| Compound | System | Theory | Remark | Result |
|---|---|---|---|---|
| InGaZnO4 with an amorphous structure | In atom (with a share of the trapped electrons; neighbours O at 2.18, 2.19, 2.22, 2.25 and 2.48 Å; nearest metal In at 2.94 Å; 2.75 Å from the defect) at interstitial H (charge -1; as a hydroxyl; nearest metals Zn at 2.3 Å, Ga at 2.4 Å, Zn at 2.6 Å, Ga at 2.7 Å and Zn at 2.7 Å) | LAK ΔSCF on r2SCAN geometries | not checked against measurements; a learned potential made the glass; the structure isn't a minimum in HSE06; it may ionize in a larger cell; metals trap two of the electrons, and in HSE06 such forms are almost never as stable as charge +1; includes a lasting rearrangement of the glass; without the cell's charged background, about 0.2 eV higher per unit of positive charge | In 3d binding energy relative to the average for indium in the defect-free film -0.62 eV |
| bixbyite indium(III) oxide | Si incorporated on the In sublattice (SiIn), charge +1, on the In site with 6 O at 2.18 Å, atom: In with 6 O at 2.11 to 2.31 Å, 3.3 Å from the defect | r2SCAN ΔSCF | such values missed their lab check, which had only other elements | ΔE_B(In 3d) relative to the same site in the perfect lattice 0.45 eV; In 3d core-level binding energy shift relative to the average over In sites in the perfect crystal 0.47 eV; initial-state contribution to the In 3d core-level shift relative to the same site in the perfect crystal 0.47 eV; final-state term of the In 3d CLS (referenced to the equivalent site in the defect-free bulk) -0.02 eV |